Calculated properties

| compound | system | theory | remark | result |
|---|---|---|---|---|
| α-cristobalite SiO2(101) at a hydroxyl coverage of 4.9 nm⁻² (one OH per silanol Si) | reaction O-GeF3* + H2O → O-GeF2(OH)* + HF (co-reactant's ligand exchange; following O-H* + GeF4 → O-GeF3* + HF; the grafted Ge is bonded to one O of the surface), 1.63 nm² cell | transition-state theory on HSE06-D3(BJ)//r2SCAN+rVV10 with a CCSD(T) cluster correction | r2SCAN+rVV10 missed its lab check on barriers; a higher saddle may lie on the way; the products lie above the transition state | log10 of the first-order rate constant in s⁻¹ for barrier crossing from the adsorbed state at 300 °C 8.4; log10 of the first-order rate constant in s⁻¹ for barrier crossing from the adsorbed state at 400 °C 8.9 |
| Si3N4(0001) (β phase) covered by NH2 at 6.0 per nm² and NH at 6.0 per nm² | etch step (*N)2(*NH)SiF + HF(g) + iPrOH(g) → (*N)2SiF2···*NH2 + CH3(CH(CH3)(OH))(g) (HF adding across the Si-N back bond (to *NH), with iPrOH as the proton's relay), 1.50 nm² cell | transition-state theory on ωB97M-V//r2SCAN+rVV10 with a CCSD(T) cluster correction | r2SCAN+rVV10 missed its lab check on barriers; the products lie above the transition state | log10 of the first-order rate constant in s⁻¹ for reaction of the adsorbed reactant at 25 °C -10.9; log10 of the first-order rate constant in s⁻¹ for reaction of the adsorbed reactant at 250 °C -0.9; log10 of the first-order rate constant in s⁻¹ for reaction of the adsorbed reactant at 600 °C 4.4 |
| otherwise H-covered Si(110) | reaction SiCl4(g) → SiCl3* + Cl* (dissociative adsorption) at two top atoms that face each other across a trough (bare Si and bare Si), 1.25 nm² cell | transition-state theory on r2SCAN+rVV10 | this method missed its lab check on barriers | log₁₀ of the first-order rate constant for reaction from the adsorbed state, in s⁻¹, at 800 °C 9.3 |